Calculated properties

* amorphous Si₂N₂O with NH₂, OH and NH surface densities of 1.7, 3.4 and 3.4 nm⁻², respectively, etch step (*O)SiF3 + HCl(g) → *OH + SiClF3(g) (HCl breaking the last Si-O back bond; once the site has reacted with 2 HF; the site also has a dative bond to *NH2), the Si whose 1.77 Å bond is severed, initially bonded to F (1.64, 1.64, 1.67 Å), N (1.75 Å) and O (1.77 Å), simulation cell of 1.18 nm²: transition-state theory on rev-vdW-DF2//r2SCAN+rVV10 (remark: r2SCAN+rVV10 missed its lab check on barriers; a higher saddle may lie on the way; a proton is already shared or passed in the adsorbed state; its edge-sharing tetrahedra may be unusually reactive; one patch of a glass that a learned potential made; one site of one small amorphous model; other bonds change too; the reference surface relaxed to a lower form; the surface is metastable, as it has a lower form) log10 k (k in s⁻¹, reaction from the adsorbed state, 25 °C) -30.7, log10 k (k in s⁻¹, reaction from the adsorbed state, 250 °C) -11.8, log10 k (k in s⁻¹, reaction from the adsorbed state, 600 °C) -1.7
* otherwise clean Si(001)-2×1, with its top layer of Ge, reaction SiH2Cl* → SiH2* + Cl* (decomposition of an adsorbed fragment; the group's Cl moves to a surface Ge atom that is three or more bonds from its site, and its Si atom bonds to a surface Ge atom that is two bonds from its site) at the two atoms of one dimer (Ge-SiH2Cl and Ge-Cl), 2.36 nm² cell: transition-state theory on RPBE//r2SCAN+rVV10 (remark: r2SCAN+rVV10 missed its lab check on barriers; the reference surface relaxed to a lower form) decadic logarithm of the kinetic constant for passing over the barrier, k in s⁻¹, at 400 °C 4.8, decadic logarithm of the kinetic constant for passing over the barrier, k in s⁻¹, at 600 °C 6.4, decadic logarithm of the kinetic constant for passing over the barrier, k in s⁻¹, at 800 °C 7.4, decadic logarithm of the kinetic constant for passing over the barrier, k in s⁻¹, at 1000 °C 8.1
* H-terminated Si(111), reaction Cl(g) + H* → HCl(g) (abstraction by a radical) at a surface Si atom, simulation box cross-sectional area: 1.15 nm2: transition-state theory on HSE06-D3(BJ)//r2SCAN+rVV10 (remark: r2SCAN+rVV10 missed its lab check on barriers; a lower path may exist; a state is metallic, and so sensitive to the k-mesh; its electronic state is in doubt; other bonds change too; the surface has already gained unpaired spins) base-10 logarithm of the forward reaction rate constant (s⁻¹) from the adsorbed complex at 400 °C 7.2, base-10 logarithm of the forward reaction rate constant (s⁻¹) from the adsorbed complex at 600 °C 8.7, base-10 logarithm of the forward reaction rate constant (s⁻¹) from the adsorbed complex at 800 °C 9.7, base-10 logarithm of the forward reaction rate constant (s⁻¹) from the adsorbed complex at 1000 °C 10.3
* Ru(10-10) with 6.5 Cl per nm² on its terrace, etch step *RuO2 + *Cl → RuO2Cl(g) (the Ru is an adatom, and takes Cl from the terrace), 0.92 nm² cell: transition-state theory on RPBE//r2SCAN+rVV10 (remark: not checked against measurements; its electronic state is in doubt; r2SCAN+rVV10's magnetism here may be an artefact; the products lie above the transition state) decimal logarithm of the rate constant for surmounting the barrier (s⁻¹) at T = 25 °C 9.0, decimal logarithm of the rate constant for surmounting the barrier (s⁻¹) at T = 250 °C 10.6, decimal logarithm of the rate constant for surmounting the barrier (s⁻¹) at T = 600 °C 11.4
* hydroxylated m-HfO₂(001) with 7.6 bridging OH per nm², reaction O-H* + O-Ta(NtBu)(NEt2)2* → (O)2Ta(NtBu)(NEt2)* + HNEt2 (later ligand exchange; following O-H* + Ta(NtBu)(NEt2)3 → O-Ta(NtBu)(NEt2)2* + HNEt2; the grafted Ta is bonded to two O and one OH of the surface), simulation box cross-sectional area: 1.06 nm2: transition-state theory on HSE06-D3(BJ)//r2SCAN+rVV10 (remark: r2SCAN+rVV10 missed its lab check on barriers; the products lie above the transition state) barrier-crossing rate constant at 100 °C expressed as log10(k/s⁻¹) -1.2, barrier-crossing rate constant at 200 °C expressed as log10(k/s⁻¹) 1.8, barrier-crossing rate constant at 300 °C expressed as log10(k/s⁻¹) 3.7, barrier-crossing rate constant at 400 °C expressed as log10(k/s⁻¹) 5.1
* β-Si3N4(0001) with 6.0 NH2 and 6.0 NH per nm², etch step (*N)2(*NH)SiCl + HF(g) → (*N)2(*NH)SiF + HCl(g) (HF replacing Cl), 1.50 nm² cell: transition-state theory on RPBE//r2SCAN+rVV10 (remark: r2SCAN+rVV10 missed its lab check on barriers) log10 k (k in s⁻¹, reaction from the adsorbed state, 25 °C) -12.4, log10 k (k in s⁻¹, reaction from the adsorbed state, 250 °C) -1.3, log10 k (k in s⁻¹, reaction from the adsorbed state, 600 °C) 4.7
* adsorbate-free anatase TiO₂(101), reaction SiCl3* → SiCl2* + Cl* (further dissociation; following Si2Cl6 → SiCl3* + SiCl3*; the grafted Si is bonded to one O of the surface; SiCl3 = trichlorosilyl), slab model with a 1.16 nm² lateral cell: transition-state theory on RPBE//r2SCAN+rVV10 (remark: not checked against measurements; other bonds change too) lg(k/s⁻¹), path start → TS, at 100 °C -12.4, lg(k/s⁻¹), path start → TS, at 200 °C -7.2, lg(k/s⁻¹), path start → TS, at 300 °C -3.9, lg(k/s⁻¹), path start → TS, at 400 °C -1.5
* bare GaAs(110), reaction MeOH → OMe* + H* (dissociative adsorption), 1.35 nm² cell: transition-state theory on rev-vdW-DF2//r2SCAN+rVV10 (remark: r2SCAN+rVV10 missed its lab check on barriers) log10 of the surface reaction rate constant in s⁻¹, starting from the adsorbed state, at 300 °C 2.0, log10 of the surface reaction rate constant in s⁻¹, starting from the adsorbed state, at 400 °C 3.6
* clean (-111) facet of m-ZrO₂, ligand transfer O* + SiF4 → O-SiF3* + F*, which hands F to a top Zr atom (originally bonded to 6 O), periodic surface cell, 1.33 nm² in area: transition-state theory on HSE06-D3(BJ)//r2SCAN+rVV10 (remark: not checked against measurements; a higher saddle may lie on the way; the saddle covers only a later part of the step) log10 of the surface reaction rate constant in s⁻¹ at 150 °C, from the adsorbed state 11.9
* otherwise H-saturated Ge(110), reaction F* + H* → HF(g) (recombinative desorption) at two top atoms that face each other across a trough (Ge-F and Sn-H), slab model with a 1.36 nm² lateral cell: transition-state theory on RPBE//r2SCAN+rVV10 (remark: r2SCAN+rVV10 missed its lab check on barriers; the products lie above the transition state) decadic logarithm of the kinetic constant for passing over the barrier, k in s⁻¹, at 300 °C 4.3, decadic logarithm of the kinetic constant for passing over the barrier, k in s⁻¹, at 400 °C 5.6, decadic logarithm of the kinetic constant for passing over the barrier, k in s⁻¹, at 500 °C 6.5
* Ge(111) with a single hydrogen atom chemisorbed on each first-layer germanium atom, etch step (*Ge)SiH2(OH) + HF(g) + H2O(g) → *GeH + H2O(g) + SiH2F(OH)(g) (HF breaking the last Si-Ge back bond, with H2O as the proton's relay), simulation box with 1.25 nm² in-plane area: transition-state theory on HSE06-D3(BJ)//r2SCAN+rVV10 (remark: r2SCAN+rVV10 missed its lab check on barriers) log10 k (k in s⁻¹, reaction from the adsorbed state, 25 °C) -8.2, log10 k (k in s⁻¹, reaction from the adsorbed state, 250 °C) -0.4, log10 k (k in s⁻¹, reaction from the adsorbed state, 600 °C) 3.7
* β-PbF₂ (111) surface, ligand transfer F* + Si(CH3)4 → CH3* + SiF(CH3)3, which hands CH3 to a top Pb atom (originally bonded to 7 F), periodic surface cell, 1.35 nm² in area: transition-state theory on HSE06-D3(BJ)//r2SCAN+rVV10 (remark: r2SCAN+rVV10 missed its lab check on barriers; a lower path may exist; a surface atom is also pulled from its site) log10 of the surface reaction rate constant in s⁻¹ at 150 °C, from the adsorbed state -9.3, log10 of the surface reaction rate constant in s⁻¹ at 250 °C, from the adsorbed state -5.2, log10 of the surface reaction rate constant in s⁻¹ at 350 °C, from the adsorbed state -2.4
* Si(111), with one OH on each top Si atom, reaction O-H* + HfCl4 → O-HfCl3* + HCl (first ligand exchange), slab model with a 1.15 nm² lateral cell: transition-state theory on ωB97M-V//r2SCAN+rVV10 (remark: r2SCAN+rVV10 missed its lab check on barriers) log10 of the surface reaction rate constant in s⁻¹, starting from the adsorbed state, at 100 °C 8.1, log10 of the surface reaction rate constant in s⁻¹, starting from the adsorbed state, at 200 °C 8.9, log10 of the surface reaction rate constant in s⁻¹, starting from the adsorbed state, at 300 °C 9.5, log10 of the surface reaction rate constant in s⁻¹, starting from the adsorbed state, at 400 °C 9.9
* amorphous SiO₂ with a surface OH concentration of 4.1 × 10¹⁴ cm⁻², etch step (*O)2Si(OH)2 + HF(g) → (*O)2SiF(OH) + H2O(g) (HF replacing OH), four-coordinate silicon site, initial bond distances to oxygen 1.60, 1.63, 1.64 and 1.64 Å, 1.45 nm² cell: transition-state theory on rev-vdW-DF2//r2SCAN+rVV10 (remark: r2SCAN+rVV10 missed its lab check on barriers; one patch of a glass that a learned potential made; one site of one small amorphous model; the surface is metastable, as it has a lower form) log10 of the surface reaction rate constant in s⁻¹ at 25 °C, from the adsorbed state -3.8, log10 of the surface reaction rate constant in s⁻¹ at 250 °C, from the adsorbed state 3.0, log10 of the surface reaction rate constant in s⁻¹ at 600 °C, from the adsorbed state 6.6
* Al(111) clean surface, reaction SiCl4 → SiCl3* + Cl* (dissociative adsorption), slab model with a 1.10 nm² lateral cell: transition-state theory on rev-vdW-DF2//r2SCAN+rVV10 (remark: r2SCAN+rVV10 missed its lab check on barriers) log10 of the surface reaction rate constant in s⁻¹, starting from the adsorbed state, at 300 °C 6.8, log10 of the surface reaction rate constant in s⁻¹, starting from the adsorbed state, at 400 °C 7.7
* Cu(100) clean surface, reaction AlMe3 → AlMe2* + Me* (dissociative adsorption), slab model with a 1.01 nm² lateral cell: transition-state theory on r2SCAN+rVV10 (remark: this method missed its lab check on barriers; the saddle may be that of another motion) log10 of the surface reaction rate constant in s⁻¹, starting from the adsorbed state, at 100 °C 9.0, log10 of the surface reaction rate constant in s⁻¹, starting from the adsorbed state, at 200 °C 9.8, log10 of the surface reaction rate constant in s⁻¹, starting from the adsorbed state, at 300 °C 10.3, log10 of the surface reaction rate constant in s⁻¹, starting from the adsorbed state, at 400 °C 10.7